| Formula | Space group | Case | Method | Remark | Theoretical band gap [eV] | observed |
|---|---|---|---|---|---|---|
| AgCd₂AlTe₄ | I-42m, no. 121 | at 1.5 GPa | HSE | - | 1.89 | - |
| TiV₂MoO₆ | R3, no. 146 | - | r²SCAN | doubtful: the gap is so narrow that the bands may be crossed or inverted | 0.10 | - |
| Bi2Ti4O11 | C2/m | -1% biaxial strain in the (001) plane | HSE | - | 3.59 | unstrained Bi2Ti4O11 (monoclinic, C2/c): optical gap 3.24 eV (powder, UV-Vis diffuse reflectance) |
| Li2PtSb | F-43m | - | HSE | - | 0.00 | - |
| SnSiS₂Se₂ | C2, no. 5 | - | HSE | - | 2.82 | - |
| LiCdSb | P6₃mc, no. 186 | - | HSE | - | 0.67 | - |
| TiSn₂O₆ | P-31m, no. 162 | - | LDA | - | 2.27 | - |
| AgHg2GaS4 | I-42m | - | HSE | - | 1.18 | - |
| ZrNbAl | P6₃/mmc, no. 194 | - | GGA-PBEsol | - | 0.00 | - |
| SiSn | P6₃mc, no. 186 | -1.5% biaxial strain in the (0001) plane, other dimensions held | r2SCAN+D3(BJ)+SOC | - | 0.54 | - |
| HgSe | Pnma, no. 62 | -2.25% biaxial strain in the (100) plane | HSE06+D3(BJ) | - | 0.73 | unstrained HgSe (F-43m): band gap 0.0 eV (zero-gap material) |
| MgPb2SnS4 | C2/m | - | HISS+SOC | - | 0.65 | - |